DFT results

compound & space group & case & theory & remark & result \\
\hline
one layer of pseudomorphic Pd on W(110) & - & - & GGA-PBEsol & the added element's arrangement is assumed & work function φ 4.53 eV \\
Σ19 [1-10](116) symmetric tilt boundary in CsCl-type RuAl & - & - & GGA-PBEsol & not checked against measurements; may not be converged & W_sep 4.06 J m⁻² \\
Ge & Fd-3m & under a constant hydrostatic pressure of 4 GPa & r²SCAN & - & cell length a 5.587 Å \\
the gas-phase dissociative ionization e⁻ + WCpH2 → WH2 + Cp⁺ + 2 e⁻ & - & - & CCSD(T)//ωB97X-D3(BJ) & not checked against measurements; a ground state's spin is unsure & 0 K thermochemical threshold energy 12.69 eV \\
dissociative electron attachment to gas-phase InH2(OH) producing InH2⁻ and OH & - & - & PBE0-D3(BJ)//ωB97X-D3(BJ) & not checked against measurements & 0 K thermochemical threshold energy 2.46 eV \\
GeCl4 adsorption on OH- and H-covered Si(100)-2×1, one OH and one H per dimer, all OH on the same side of the row & - & coverage 0.85 per nm², intact & RPBE-D3//r2SCAN+rVV10 & not checked against measurements; the clean slab may have lower forms; at best metastable, as a reacted form is lower in r2SCAN+rVV10 & adsorbate binding energy Eb (more negative = stronger binding) -0.38 eV \\
SiO2 on the polar faces of 4H-SiC & - & O atom (bonded to 2 Si at 1.62 to 1.63 Å with an angle of 145°; 3.5 Å from the defect's centre; 3.8 Å into the amorphous SiO2 from the interface at the Si face (0001) of 4H-SiC) at a Si dangling bond (backed by three O) (charge -1; 4.7 Å into the amorphous SiO2 from the interface at the Si face (0001) of 4H-SiC) in a stack & r2SCAN ΔSCF on HSE06 geometries & atoms' shifts narrowly missed their lab check; one small model of the interface & O 1s binding energy shift relative to the average inside the defect-free amorphous SiO2 -1.10 eV \\
amorphous In-Ga oxide (In:Ga = 1:1) & - & Ga atom (bonded to 4 O; 2.87 Å from the defect) at interstitial H (charge +1; as a hydroxyl; nearest metals Ga at 2.4 Å, In at 2.6 Å, Ga at 2.9 Å, In at 3.0 Å and In at 3.2 Å) & LAK on r2SCAN geometries & such values missed their lab check; a learned potential made the glass & C_Q (e²qQ/h) of ⁷¹Ga 11.8 MHz \\
amorphous InGaZnO4 (cooled at 270 K/ps) & - & Zn atom (bonded to 4 O; 3.71 Å from the defect) at an O vacancy (charge 0; the missing O was bonded to 2 In and 1 Zn; nearest metals Zn at 1.7 Å, In at 1.8 Å, In at 2.3 Å, Ga at 3.2 Å and Ga at 3.2 Å) & r²SCAN & such values missed their lab check; a learned potential made the glass & C_Q(⁶⁷Zn) 24.3 MHz; asymmetry parameter η of the electric field gradient tensor 0.42 \\
interstitial oxygen in amorphous indium gallium zinc oxide (In:Ga:Zn = 2:1:2) & - & at a site where it rests at charge 0 as a peroxide ion, with O bonded to Zn at 2.10 Å, In at 2.20 Å, In at 2.21 Å, and O bonded to In at 2.28 Å, In at 2.41 Å, In at 2.51 Å & DD-PBE0 & a learned potential made the glass; not checked against measurements, and a related check on crystals missed; a single hole may be bound too weakly; one site in one model & (0/-1) charge transition level below the CBM 0.60 eV; (-1/-2) charge transition level below the CBM 1.89 eV; (0/-1) charge transition level above the VBM 2.63 eV; (-1/-2) charge transition level above the VBM 1.34 eV \\
interstitial H near the interface of monoclinic ZrO2(001) on amorphous SiO2 & - & 0.9 Å into the amorphous SiO2 from interface 1, bonded to 1 O at charge +1, bonded to 1 Si at charge -1, Fermi level at the VBM of monoclinic ZrO2, against H2 molecules & HISS & one site in one model; the H stays a proton, with its electrons on the stack's own atoms; not checked against measurements & formation energy (q = 0) 1.52 eV \\
gas-phase dissociative ionization e⁻ + MoCpH → MoH⁺ + Cp + 2 e⁻ & - & - & ωB97M-V//ωB97X-D3(BJ) & not checked against measurements; a ground state's spin is unsure & 0 K thermochemical threshold energy 10.61 eV \\
ZrNbP & Pnma & r2SCAN structure, axes b < a < c & HSE06 + Boltzmann transport with a constant mean free path & the same calculation in r2SCAN missed its lab check & 295 K ordinary Hall coeff. (low field, B along a, − for electrons, + for holes) -4.51 ×10⁻¹⁰ m³/C; normal Hall coefficient at 295 K (low field along b, negative for n-type conduction) -1.17 ×10⁻¹⁰ m³/C; low-field ordinary Hall coeff. (295 K, B ∥ c, n-type negative) -5.62 ×10⁻¹⁰ m³/C; low-field ordinary Hall constant at 295 K, averaged over field directions (positive if hole-like) -3.77 ×10⁻¹⁰ m³/C \\
the reaction Ru(CO)2* → Ru(CO)* + CO* on Ru(0001) precovered with 3.9 N per nm² & - & 1.02 nm² cell & optB88-vdW//rev-vdW-DF2 & the same calculation in rev-vdW-DF2 missed its lab check on clean surfaces' barriers; the barrier may be too high, as the path starts above the reactants' lowest state; the search may have missed a lower arrangement of the layer & Ea from the adsorbed reactant 0.65 eV; activation barrier for the back reaction starting from separately adsorbed products 0.41 eV; coverage-induced shift of the transition-state energy from its clean-surface value, both relative to the gas phase 0.66 eV \\
[CdF3(OH)]2- (solvent: water) & - & tetrahedral, singlet & B3LYP-D4/C-PCM with no outer waters & - & cadmium–fluorine bond length 2.172 Å; Cd–O distance to the hydroxido ligand 2.160 Å \\
monoclinic Ga2O3 & - & (V_Ga–N_O) defect complex, in its lowest form at each charge & r²SCAN & not checked against measurements & V_rel (q = +3, EF = VBM) -1.2 Å3; charge-state +3 relaxation volume, Fermi level pinned to the conduction band edge 20.4 Å3 \\
O at the Σ7 (321)/[-111] symmetric tilt GB in bcc Mo & - & one solute atom per 0.93 nm² & r²SCAN & this method missed its lab check & E_seg,min (from a bulk Mo interstitial site, negative if bound) -2.42 eV \\
freestanding (011)-oriented ZrO2 thin film 8 cation layers thick, cut from the ferroelectric orthorhombic Pca2_1 phase & - & polar axis c, with 1 × (O²⁻ added on the positive face and O²⁻ taken off on the negative face) per 38 Å² cell & HSE06 on r2SCAN+rVV10 geometries & not checked against measurements; includes the effect of the field from its faces' net charge; it may have no barrier to the lower form; only metastable & slab energy in excess of the bulk crystal divided by the total area of both surfaces 1.611 J m⁻²; ΔE_tot w.r.t. the bulk P21/c phase 538.1 meV per cation \\
Al on W's site in a stack of orthorhombic Hf0.5Zr0.5O2 between W(001) electrodes & - & in the electrode's outer plane at interface 1, at a site bonded to 2 Hf + 8 W, 7.5×10¹³ per cm² & r²SCAN & one site in one model; another form of the defect shifts it differently; the oxide holds a little charge at the Fermi level; only its sign was checked against measurements & ΔΦe, positive for increasing effective work function -0.09 eV \\
amorphous Si3N4 with 4.3 NH2 and 4.3 NH per nm² & - & reaction NH2* + EtOH → OEt* + NH3 (EtOH = ethanol), 1.16 nm² cell & r2SCAN+rVV10 & its edge-sharing tetrahedra may be unusually reactive; one patch of a glass that a learned potential made; the slab has a lower form & interatomic distance across the newly formed Si–O bond in the relaxed product 1.65 Å \\
methylated amorphous SiO2 as a model for SiOCH, with 2.8 Si–CH3 nm⁻² and 1.4 OH nm⁻² & - & reaction ethanedithiol → C2H5S2* + H* (by S-H scission, opening one of the surface's Si-O bonds; ethanedithiol = 1,2-ethanedithiol), 1.45 nm² cell & HSE06-D3(BJ)//r2SCAN+rVV10 & not checked against measurements; one patch of a glass that a learned potential made; the slab may have a lower form & final-state energy with products adsorbed, relative to reactants at infinite separation -0.56 eV \\
InGaZnO4 (R3m) with Ti on 25% of the In sites (3.1×10²¹ cm⁻³) & - & crystal with Ga and Zn in separate layers, periodic array of neutral dopants, at the undoped r2SCAN lattice, no spin-orbit coupling & TASK on r2SCAN geometries & not checked against measurements; dopant states pin the Fermi level, so the carrier count is an estimate & mean energy of the second-lowest majority-spin Ti d level in the conduction band (above the valence band edge) 4.20 eV; bottom of the second-lowest majority-spin Ti d level in the conduction band (above the valence band edge) 4.05 eV; top of the second-lowest majority-spin Ti d level in the conduction band (above the valence band edge) 4.34 eV; filling of the second-lowest majority-spin Ti d level in the conduction band 0.0 %; share on Ti of the second-lowest majority-spin Ti d level in the conduction band 85 % \\
gas-phase dissociative ionization e⁻ + ZnEt(NEtMe) → Zn(NEtMe)⁺ + C2H5 + 2 e⁻ & - & - & r2SCAN-D4//ωB97X-D3(BJ) & not checked against measurements & 0 K thermochemical threshold energy 9.82 eV \\
dissociation step *Co(C2H5)Cl → *CoCl + *C2H5 on the (110) facet of CoAl terminated by both Al and Co & - & - & RPBE//rev-vdW-DF2 & the program warned about an electronic state & Ea from the adsorbed reactant 0.24 eV \\